With r2SCAN+U, we obtain for ZnMnF6 in R-3 (at 300 K) a lattice thermal conductivity along the a axis of 4.8 W m-1 K-1, a κL,b of 4.8 W m-1 K-1 and a lattice thermal conductivity along the c axis of 6.5 W m-1 K-1.

Calculations on CuMnTeS in R3m (at 300 K) with r²SCAN (remark: metallic, and in good metals electrons carry most of the heat; the lattice part leaves out scattering by electrons, so may be too high) yield a lattice thermal conductivity along the a axis of 6.0 W m-1 K-1, a κL,b of 6.0 W m-1 K-1 and a lattice thermal conductivity along the c axis of 5.2 W m-1 K-1.

Calculations on tetragonal AgCuCdSiSe4 in I-4 (T = 300 K) with r²SCAN yield a phonon thermal conductivity of 1.1 W m-1 K-1, an isotopically pure κph of 1.1 W m-1 K-1, a lattice thermal conductivity at a grain size of 100 nm of 0.76 W m-1 K-1, a thermal diffusivity due to phonons of 0.70 mm²/s, an isochoric heat capacity per unit volume of 1.62 MJ/(m³ K) and a heat-capacity-weighted phonon–phonon linewidth in per cent of frequency of 4.3.

With r2SCAN+rVV10, we obtain for tetragonal SrMnGe in P4/nmm (T = 300 K) a phonon thermal conductivity of 6.5 W m-1 K-1, an isotopically pure κph of 6.7 W m-1 K-1, a lattice thermal conductivity at a grain size of 100 nm of 4.7 W m-1 K-1, a thermal diffusivity due to phonons of 3.9 mm²/s, an isochoric heat capacity per unit volume of 1.68 MJ/(m³ K) and a heat-capacity-weighted phonon–phonon linewidth in per cent of frequency of 0.75.

Calculations on MgWO4 in P2/c (at 600 K) with r²SCAN yield a phonon thermal conductivity of 3.3 W m-1 K-1, an isotopically pure κph of 3.3 W m-1 K-1, a lattice thermal conductivity at a grain size of 100 nm of 2.8 W m-1 K-1, a thermal diffusivity due to phonons of 1.1 mm²/s, an isochoric heat capacity per unit volume of 3.08 MJ/(m³ K) and a heat-capacity-weighted phonon–phonon linewidth in per cent of frequency of 4.5.

Calculations on orthorhombic yttrium oxyorthogermanate in Pnma (T = 600 K) with r²SCAN yield a lattice thermal conductivity along the a axis of 3.7 W m-1 K-1, a κL,b of 6.1 W m-1 K-1 and a lattice thermal conductivity along the c axis of 3.6 W m-1 K-1.

With r²SCAN, we obtain for La2Cu2O5 in C2/m (at 600 K) a phonon thermal conductivity of 2.7 W m-1 K-1, an isotopically pure κph of 2.7 W m-1 K-1, a lattice thermal conductivity at a grain size of 100 nm of 2.1 W m-1 K-1, a thermal diffusivity due to phonons of 0.95 mm²/s, an isochoric heat capacity per unit volume of 2.81 MJ/(m³ K) and a heat-capacity-weighted phonon–phonon linewidth in per cent of frequency of 6.5.

With r²SCAN, we obtain for orthorhombic Cs2LiPO4 in Cmc21 (T = 300 K) a lattice thermal conductivity along the a axis of 1.8 W m-1 K-1, a κL,b of 0.65 W m-1 K-1 and a lattice thermal conductivity along the c axis of 1.1 W m-1 K-1.

With r²SCAN, we obtain for monoclinic NaGaCr2O8 in C2/m (T = 300 K) a lattice thermal conductivity along the a axis of 1.9 W m-1 K-1, a κL,b of 4.1 W m-1 K-1 and a lattice thermal conductivity along the c axis of 1.4 W m-1 K-1.

With r²SCAN, we obtain for tetragonal Na6CeO5 in I4mm (T = 300 K) a phonon thermal conductivity of 2.3 W m-1 K-1, an isotopically pure κph of 2.3 W m-1 K-1, a lattice thermal conductivity at a grain size of 100 nm of 2.0 W m-1 K-1, a thermal diffusivity due to phonons of 0.91 mm²/s, an isochoric heat capacity per unit volume of 2.56 MJ/(m³ K) and a heat-capacity-weighted phonon–phonon linewidth in per cent of frequency of 6.5.

Calculations on tetragonal Nb2Co2AlBi in I-42d (T = 300 K) with r²SCAN yield a lattice thermal conductivity along the a axis of 13 W m-1 K-1, a κL,b of 13 W m-1 K-1 and a lattice thermal conductivity along the c axis of 9.5 W m-1 K-1.

Calculations on SrMgSe2 in R-3m (at 300 K) with r2SCAN+rVV10 yield a phonon thermal conductivity of 3.8 W m-1 K-1, an isotopically pure κph of 3.9 W m-1 K-1, a lattice thermal conductivity at a grain size of 100 nm of 3.0 W m-1 K-1, a thermal diffusivity due to phonons of 2.4 mm²/s, an isochoric heat capacity per unit volume of 1.58 MJ/(m³ K) and a heat-capacity-weighted phonon–phonon linewidth in per cent of frequency of 2.7.

Calculations on monoclinic SbO(PO4) in C2/c (T = 300 K) with r²SCAN yield a phonon thermal conductivity of 6.8 W m-1 K-1, an isotopically pure κph of 6.8 W m-1 K-1, a lattice thermal conductivity at a grain size of 100 nm of 4.9 W m-1 K-1, a thermal diffusivity due to phonons of 3.2 mm²/s, an isochoric heat capacity per unit volume of 2.15 MJ/(m³ K) and a heat-capacity-weighted phonon–phonon linewidth in per cent of frequency of 1.8.

With r2SCAN+rVV10, we obtain for orthorhombic KTlHgSnTe4 in I222 (T = 300 K) a phonon thermal conductivity of 0.36 W m-1 K-1, an isotopically pure κph of 0.37 W m-1 K-1, a lattice thermal conductivity at a grain size of 100 nm of 0.31 W m-1 K-1, a thermal diffusivity due to phonons of 0.29 mm²/s, an isochoric heat capacity per unit volume of 1.24 MJ/(m³ K) and a heat-capacity-weighted phonon–phonon linewidth in per cent of frequency of 6.1.

With r²SCAN, we obtain for rhombohedral ZnAlAsS in R3m (T = 300 K) a phonon thermal conductivity of 18 W m-1 K-1, an isotopically pure κph of 18 W m-1 K-1, a lattice thermal conductivity at a grain size of 100 nm of 7.6 W m-1 K-1, a thermal diffusivity due to phonons of 10 mm²/s, an isochoric heat capacity per unit volume of 1.73 MJ/(m³ K) and a heat-capacity-weighted phonon–phonon linewidth in per cent of frequency of 0.99.

With r²SCAN, we obtain for PbTiO3 in P21/m (at 300 K) a phonon thermal conductivity of 2.5 W m-1 K-1, an isotopically pure κph of 2.5 W m-1 K-1, a lattice thermal conductivity at a grain size of 100 nm of 2.1 W m-1 K-1, a thermal diffusivity due to phonons of 1.2 mm²/s, an isochoric heat capacity per unit volume of 2.15 MJ/(m³ K) and a heat-capacity-weighted phonon–phonon linewidth in per cent of frequency of 4.8. In experiments on PbTiO3 (P4mm), the thermal conductivity is 2 W/(m K) (single crystal).

Calculations on TbN in Fm-3m (at 600 K) with r²SCAN yield a phonon thermal conductivity of 7.4 W m-1 K-1, an isotopically pure κph of 7.5 W m-1 K-1, a lattice thermal conductivity at a grain size of 100 nm of 6.2 W m-1 K-1, a thermal diffusivity due to phonons of 2.8 mm²/s, an isochoric heat capacity per unit volume of 2.65 MJ/(m³ K) and a heat-capacity-weighted phonon–phonon linewidth in per cent of frequency of 4.6.

Calculations on InGaF6 in R-3 (at 300 K) with r²SCAN yield a phonon thermal conductivity of 6.6 W m-1 K-1, an isotopically pure κph of 6.6 W m-1 K-1, a lattice thermal conductivity at a grain size of 100 nm of 4.7 W m-1 K-1, a thermal diffusivity due to phonons of 2.5 mm²/s, an isochoric heat capacity per unit volume of 2.65 MJ/(m³ K) and a heat-capacity-weighted phonon–phonon linewidth in per cent of frequency of 2.8.

With r²SCAN, we obtain for orthorhombic BaMnO2Se in Cmcm (T = 600 K) a phonon thermal conductivity of 4.1 W m-1 K-1, an isotopically pure κph of 4.1 W m-1 K-1, a lattice thermal conductivity at a grain size of 100 nm of 3.6 W m-1 K-1, a thermal diffusivity due to phonons of 2.1 mm²/s, an isochoric heat capacity per unit volume of 1.91 MJ/(m³ K) and a heat-capacity-weighted phonon–phonon linewidth in per cent of frequency of 3.8.

Calculations on orthorhombic ordered Ba0.2Sr0.8S in Immm (T = 600 K) with r2SCAN+rVV10 yield a lattice thermal conductivity along the a axis of 3.5 W m-1 K-1, a κL,b of 3.4 W m-1 K-1 and a lattice thermal conductivity along the c axis of 2.7 W m-1 K-1.

With r²SCAN, we obtain for rhombohedral Na3AuS2 in R-3c (T = 300 K) a phonon thermal conductivity of 2.0 W m-1 K-1, an isotopically pure κph of 2.0 W m-1 K-1, a lattice thermal conductivity at a grain size of 100 nm of 1.5 W m-1 K-1, a thermal diffusivity due to phonons of 1.2 mm²/s, an isochoric heat capacity per unit volume of 1.68 MJ/(m³ K) and a heat-capacity-weighted phonon–phonon linewidth in per cent of frequency of 3.8.

Calculations on orthorhombic Ga2AlN3 in Imm2 (T = 600 K) with r²SCAN yield a lattice thermal conductivity along the a axis of 61 W m-1 K-1, a κL,b of 45 W m-1 K-1 and a lattice thermal conductivity along the c axis of 46 W m-1 K-1.

With r²SCAN, we obtain for orthorhombic Ca2GaRhO5 in Cmc21 (T = 300 K) a lattice thermal conductivity along the a axis of 13 W m-1 K-1, a κL,b of 3.8 W m-1 K-1 and a lattice thermal conductivity along the c axis of 3.8 W m-1 K-1.

With r2SCAN+rVV10, we obtain for hexagonal Ca3BiN in P63/mmc (T = 600 K) a phonon thermal conductivity of 2.8 W m-1 K-1, an isotopically pure κph of 2.8 W m-1 K-1, a lattice thermal conductivity at a grain size of 100 nm of 2.4 W m-1 K-1, a thermal diffusivity due to phonons of 1.7 mm²/s, an isochoric heat capacity per unit volume of 1.64 MJ/(m³ K) and a heat-capacity-weighted phonon–phonon linewidth in per cent of frequency of 4.0.